Computed values

Compound & System & Method & Remark & Energy change for the same dissociation on going from isolated reactants to the most stable product identified (whose bonding need not match the equation) [eV] \\
\hline
fluorinated anatase TiO2(001), with 4.7 terminal F per nm² & etch step HF(g) → F (on 1 Ti) + H (on 1 O) (HF splitting its H-F bond, starting over Ti and O), 1.28 nm² supercell & rev-vdW-DF2//r²SCAN+rVV10 & not checked against measurements; other bonds change too & -0.82 \\